MACE-MPA-0 (machine-learned potential) predicts that cubic Hf4NiPd7Pb4 (space group No. 215) has a softest optical mode frequency at q = 0 (negative if unstable) of -43.12 cm⁻¹.
DFT (PBEsol) predicts that orthorhombic ordered Cd0.25Hg0.25Zn0.5S (space group No. 40) has a conduction-band effective mass of 0.10 m_e.
PET-MAD-S 1.6 (machine-learned potential) predicts that trigonal RaSb2O6 (space group No. 162) ((0001) plane strained biaxially by +1.5%) has an E(ε) − E(0) of 5.009 meV per atom and an average in-plane normal stress (+ tensile, − compressive) of 3.245 GPa.
DFT-LDA gives monoclinic GeSbTe3 (space group No. 11) (applied [010]–[100] shear of +2.25%) a calculated electronic band gap of 0.00 eV.
DFT-LDA gives tetragonal CaSi2 (space group No. 141) a calculated electronic band gap of 0.00 eV. In experiments on it, the band gap is 0 eV (α-ThSi2 type, a metal, no gap).
PET-OMAD-S (machine-learned potential) predicts that rhombohedral RbZnSeH (space group No. 166) has a formation energy from the elements of -0.62 eV per atom.
HSE06 hybrid DFT predicts that trigonal PtAuAs2 (space group No. 164) has a formation energy from the elements of -0.14 eV per atom.
r2SCAN+D3(BJ) predicts that monoclinic C8H4As2 (space group No. 14) (at 3 GPa) has a mean atomic volume of 12.1 Å³ per atom.